DFT results

hybrid DFT (HSE06) gives Li4Sc3PuSe8 (R-3m) a calculated E_g of 1.55 eV. hybrid DFT (HSE06) predicts that YFeCo (Imma, No. 74) has a calculated E_g of 0.00 eV. hybrid DFT (HSE06) predicts that Ba3Al2Sb4 (Pnma, No. 62) has a calculated E_g of 1.06 eV. hybrid DFT (HSE06) predicts that La3S4 (I-43d, No. 220) has a calculated E_g of 0.00 eV.